Simulation summary

At the vdW-DF-cx level, Bi4GeS7 (C2/m) shows a net moment of 0.0 μB per atom.
According to DFT-r2SCAN, Gd12Nb3SbO28 (C2/m) (remark: the magnetic order is undecided) has a net moment of 0.6 μB per atom.
According to rev-vdW-DF2, ZnSbBr (Cmcm) has a net moment of 0.0 μB per atom.
At the DFT-r2SCAN level, Rb2HgSiSe4 (I-42m) shows a net moment of 0.0 μB per atom.
At the DFT-PBEsol level, Zr2Fe3Ge (P63/mmc) (remark: the magnetic order is undecided) shows a net moment of 0.7 μB per atom.
At the PBE0 level, wolframite-type scandium orthotantalate (P2/c) shows a net moment of 0.0 μB per atom.
According to DFT-HSE06, Ca2MoO5 (P1) has a net moment of 0.0 μB per atom.
At the DFT-r2SCAN level, K3GaO3 (C2/m) shows a net moment of 0.0 μB per atom.
At the DFT-r2SCAN level, Ta4FeGa (P4/mcc) shows a net moment of 0.0 μB per atom.
At the DFT-PBEsol level, HfTi2N3 (Immm) shows a net moment of 0.0 μB per atom.
According to r²SCAN+rVV10, SrLaO2(O2) (Cm) (remark: the magnetic order is undecided) has a net moment of 0.2 μB per atom.
According to DFT-r2SCAN, β-tin(II) tetraborate has a net moment of 0.0 μB per atom.
According to DFT-r2SCAN, Ba2ZnAs2 (Ibam) has a net moment of 0.0 μB per atom.
At the DFT-r2SCAN level, Hf3Nb2Ga3 (P63/mcm) shows a net moment of 0.0 μB per atom.
According to DFT-r2SCAN, Ta8Zn (I4/mmm) has a net moment of 0.0 μB per atom.
At the r²SCAN+rVV10 level, Sn3SbTe6 (P21/m) shows a net moment of 0.0 μB per atom.
At the DFT-r2SCAN level, NbCoSi (Pnma) shows a net moment of 0.0 μB per atom.
At the r²SCAN+U level, Li2V12O29 (C2/m) (remark: the magnetic order is undecided) shows a net moment of 0.1 μB per atom.
At the r²SCAN+rVV10 level, cubic antiperovskite lithium oxide bromide shows a net moment of 0.0 μB per atom.
At the DFT-r2SCAN level, NaIrGe (P4/nmm) shows a net moment of 0.0 μB per atom.
According to r²SCAN+U, Ca16Cr15WO48 (P-1) has a net moment of 0.1 μB per atom.
At the r²SCAN+rVV10 level, cuprous azide (I41/amd) shows a net moment of 0.0 μB per atom.
At the DFT-r2SCAN level, Sc2Ni6Ge (C2/m) shows a net moment of 0.0 μB per atom.
At the DFT-r2SCAN level, Sr4CoTaO8 (Cmmm) shows a net moment of 0.0 μB per atom.